r2SCAN run on Si (Fd-3m, cubic), In_Si at the extrinsic Frank partial, Burgers vector 1/3⟨111⟩, line along ⟨110⟩, fault plane (111), core structure: 5/7 ring, with every atom fourfold, one defect per 15.4 Å of line (remark: not checked against measurements) finished: charge transition level ε(+1/0) at the dislocation core, relative to the bulk VBM = 0.30 eV, charge transition level ε(0/-1) at the dislocation core, relative to the bulk VBM = 0.35 eV, Fermi level above the bulk VBM at which the defect in the bulk changes between charge states 0 and -1 = 0.07 eV
r2SCAN run on SiC (P63mc), V on Si's site at the C core of the basal 30° Shockley partial, 4H polytype, Burgers vector 1/3⟨1-100⟩, line along ⟨11-20⟩, glide plane (0001), core structure: glide set, with its core atoms paired along the line, one defect per 12.3 Å of line (remark: not checked against measurements) finished: charge transition level ε(+1/0) at the dislocation core, relative to the bulk VBM = 0.61 eV, charge transition level ε(0/-1) at the dislocation core, relative to the bulk VBM = 1.42 eV, Fermi level above the bulk VBM at which the defect in the bulk changes between charge states +1 and 0 = 0.98 eV, Fermi level above the bulk VBM at which the defect in the bulk changes between charge states 0 and -1 = 1.76 eV